Crystal	Symmetry	System	Functional	Result
IrSi	Pnma	interstitial Ar, most stable site, Ar next to 4 Ir and 5 Si, host Si/Ir displaced off the lattice sites	DFT-r2SCAN	lowest of the three local vibrational mode energies of Ar (host atoms fixed) 23 meV; second-lowest of the three local vibrational mode energies of Ar (host atoms fixed) 25 meV; highest vibrational mode energy ħω of Ar (host atoms fixed) 35 meV
WN	Pm-3m	interstitial Ar, most stable site, Ar takes a site of N and pushes that atom out, Ar next to 4 W and 9 N, host N displaced off the lattice sites	DFT-r2SCAN	lowest of the three local vibrational mode energies of Ar (host atoms fixed) 11 meV; second-lowest of the three local vibrational mode energies of Ar (host atoms fixed) 44 meV; highest vibrational mode energy ħω of Ar (host atoms fixed) 48 meV
Ni2Si	Pnma	Ar migration by the interstitial mechanism, at rest Ar takes a site of Si and pushes that atom out, at the highest saddle for diffusion in three dimensions, Ar next to 4 Ni and 2 Si, host Si displaced off the lattice sites	DFT-r2SCAN	vibrational quantum of Ar for the lower of two modes orthogonal to the reaction coordinate (rigid host) 27 meV; higher Ar vibrational frequency ħω normal to the jump path in a rigid host lattice 30 meV